We ran r2SCAN meta-GGA on Li(i) (q = 0) in Na2PdO3 (space group C2/m) (36-atom supercell, referenced to the pure elements) and found that its formation energy is -0.43 eV.
We ran HSE06 hybrid DFT on Ag(Sc) in wolframite-type scandium tantalate (12.5% Ag-doped) and found that its calculated widest gap near the Fermi level is 3.302 eV, its calculated gap between filled and empty levels is 2.082 eV, its net spin moment of the cell is 2 μB and its largest spin moment on one atom is 0.881 μB.